Computed values

Within DFT (r2SCAN), the S_Si substitution at the CSL Σ5 (210)[001] symmetric tilt boundary in CaF2-structured NiSi2 (areal solute density 1/1.30 nm⁻²) (remark: not checked against measurements; the cut leaves faces that lie above the crystal's plain ones) is found to have an effect of solute on work of separation, per solute atom, Rice-Wang (positive = cohesion-enhancing, negative = embrittling), without solute rearrangement to other surface sites of -1.06 eV, a change in the Griffith work of interfacial separation due to the solute (solute left at the site where cleavage finds it) of -0.13 J m-2 and a ΔE_seg,surf vs substitutional site in bulk NiSi2, as-cleaved solute position, negative if bound of -2.17 eV.
An H atom (of a hydroxyl; nearest O at 0.990 and 1.66 Å; its O has Zn at 2.02 Å (which has 4 O), In at 2.21 Å (6 O), Zn at 2.27 Å (5 O)) at interstitial H (charge +1; as a hydroxyl; nearest metals Zn at 2.4 Å, In at 2.5 Å, Zn at 2.6 Å, In at 2.6 Å and In at 2.7 Å) in non-crystalline In-Zn oxide of metal composition In:Zn = 1:1 was studied in LAK on r²SCAN geometries (remark: such values missed their lab check, which had only other elements; a learned potential made the glass), where its ²H quadrupolar coupling constant (C_Q) equals 0.211 MHz and its ηQ equals 0.09.
the NHI⁺ + H dissociation pathway of isolated NH2I⁺ was studied in ωB97M-V//ωB97X-D3(BJ) (remark: not checked against measurements; a ground state's spin is unsure), where its D(0 K) equals 4.73 eV.
Within CCSD(T)//ωB97X-D3(BJ), the ionizing collision of an electron with a free RhF(CO)2 molecule producing Rh(CO)2 + F⁺ + 2e (remark: not checked against measurements) is found to have a thermodynamic threshold energy at 0 K of 21.81 eV.
An O atom (bonded to 1 In and 2 Ga; to 2 In and 2 Ga without the defect; 3.68 Å from the defect) at an O vacancy (charge 0; the missing O was bonded to 2 In and 1 Zn; nearest metals In at 1.6 Å, In at 1.9 Å, Zn at 3.4 Å, Zn at 3.4 Å and Zn at 3.5 Å) in low-density a-InGaZnO4 model with ρ = 5.53 g·cm⁻³ was studied in LAK on r²SCAN geometries (remark: such values missed their lab check; a learned potential made the glass), where its ¹⁷O quadrupolar coupling constant C_Q equals 2.69 MHz.
the HfCl4/GaAs(110) adsorption system with a bare substrate (intact molecule, surface coverage 0.74 nm^-2) was studied in HSE06-D3//r²SCAN+rVV10 (remark: the same calculation in r2SCAN+rVV10 missed its lab check), where its adsorption energy, defined as E(adsorbate/surface) − E(surface) − E(free adsorbate) equals -1.52 eV.
A substitutional zinc impurity at the aluminum site (Zn_{Al}) in wurtzite AlN [P63mc] (1E20 defects/cc, defect charge -1, free-carrier scattering off) was studied in PBEsol (partly with r²SCAN force constants) + T-matrix and Boltzmann transport (remark: the same calculation in r2SCAN missed its lab check on dopants that give free carriers; the defect's scattering is probably a little low), where its mean defect scattering rate of 2 THz phonons equals 0.54 ns⁻¹, its mean defect scattering rate of 3 THz phonons equals 5.6 ns⁻¹, its mean defect scattering rate of 4 THz phonons equals 81 ns⁻¹, its mean defect scattering rate of 6 THz phonons equals 90 ns⁻¹, its mean defect scattering rate of 8 THz phonons equals 82 ns⁻¹ and its mean defect scattering rate of 12 THz phonons equals 90 ns⁻¹.
Within HSE06 on r²SCAN geometries, an O atom (bonded to 3 In and 1 Ga; 3.06 Å from the defect) at interstitial H (charge -1; as a hydroxyl; nearest metals Ga at 2.4 Å, In at 2.4 Å, Zn at 2.5 Å, Zn at 2.7 Å and In at 3.1 Å) in amorphous InGaZnO_x (In/Ga/Zn molar ratio 2/2/1) (remark: such values missed their lab check; a learned potential made the glass; metals trap two of the electrons, and in HSE06 such forms are almost never as stable as charge +1; includes a lasting rearrangement of the glass) is found to have a ¹⁷O quadrupolar coupling constant C_Q of 1.22 MHz.
A substitutional platinum impurity at the aluminum site (Pt_{Al}) in CuAu-ordered Ga0.5Al0.5As (alloy with ordered site occupancies) was studied in DFT (r2SCAN), where its shortest Pt–As separation, defect charge +2 equals 2.42 Å, its off-centre displacement of the Pt atom at charge +2 equals 0.01 Å, its shortest Pt–As separation, defect charge -2 equals 2.43 Å and its off-centre displacement of the Pt atom at charge -2 equals 0.07 Å.
Within transition-state theory on rev-vdW-DF2//r²SCAN+rVV10, tricarbonyl(cycloheptatriene)molybdenum adsorbed on a full inhibitor layer of acetylacetone (enol) (bound by Hacac + OH* → C5H7O2* + H2O; 3.6 per nm²) on amorphous Al2O3 with 7.2 OH/nm² (1.11 nm² periodic slab model) (remark: not checked against measurements; one patch of a glass that a learned potential made; the slab has a lower form; with estimated vibrations) is found to have a common logarithm of k_des in s⁻¹ for the molecularly adsorbed species leaving intact at 150 °C of 12.1.
Within r²SCAN + a Boltzmann size-effect model, Mg2Rh [I4/mmm] ((101) top surface, current along [010], single crystal with fully diffuse surfaces) (remark: not checked against measurements; its bulk resistivity comes from a calculation that missed its lab check) is found to have a square-wire resistivity at 295 K and 5 nm linewidth of 41.5 uOhm cm, a square-wire resistivity at 295 K and 10 nm linewidth of 24.2 uOhm cm and a square-wire resistivity at 295 K and 20 nm linewidth of 15.4 uOhm cm.
Within r²SCAN+rVV10, antipolar orthorhombic Pbca ZrO2 with a gadolinium cation fraction of 6.25% and a compensating oxygen-vacancy concentration of 1.56% of O sites (epitaxial constraint: polar phase (001), biaxial strain 0%, orientation of lowest energy for this phase, 1 SQS, Zr30Gd2O63) (remark: not checked against measurements) is found to have a total energy relative to the ferroelectric orthorhombic (Pca2_1) film of -6.6 meV per formula unit.
Isopropoxodimethylaluminium adsorbed on a full inhibitor layer of (dimethylamino)trimethylsilane (bound by SiMe3(NMe2) → SiC5H14N* + ½ H2; 1.9 per nm²) on bare Ru(0001) (1.57 nm² cell, gas at 10 Pa) was studied in transition-state theory on optB88-vdW//r²SCAN+rVV10 (remark: not checked against measurements; the inhibitors move aside, over an unknown barrier; with estimated vibrations), where its log10 of the equilibrium site occupancy (fraction of sites) by the intact molecule at 250 °C, neglecting reactions equals -4.4.
Within PBE0-D3(BJ)//ωB97X-D3(BJ), the electron-impact fragmentation of HfCl2(NH3) gas into the cation HfCl(NH3)⁺ and the atomic anion Cl⁻ (remark: not checked against measurements) is found to have a thermodynamic threshold energy at 0 K of 7.27 eV.
Within transition-state theory on rev-vdW-DF2//r²SCAN+rVV10, pyrrole adsorbed on bare molybdenum(110) (cell footprint 1.12 nm², gas pressure set to 10 Pa) (remark: this method missed its lab check on desorption) is found to have a log10 of the equilibrium site occupancy (fraction of sites) by the intact molecule at 250 °C, neglecting reactions of 0.0.
Within r²SCAN+rVV10, CO on the GaN(0001) surface with 3/4 ML NH2 and 1/4 ML NH3 on the top Ga atoms (intact molecule, surface coverage 0.95 nm^-2) (remark: the slab has an unscreened polarization field) is found to have a net atoms-in-molecules (Bader) charge on the adsorbate of -0.02 e and a shift in the local vacuum level above the surface upon adsorption of 0.03 eV.